Cd$_{4}$HgZnS$_{6}$ (P3m1, #156), neutral S vacancy (site 1 of 6), 36-site supercell, all Δμ = 0 relative to the elemental phases; DFT-r2SCAN; E$_{form}$ 3.1 eV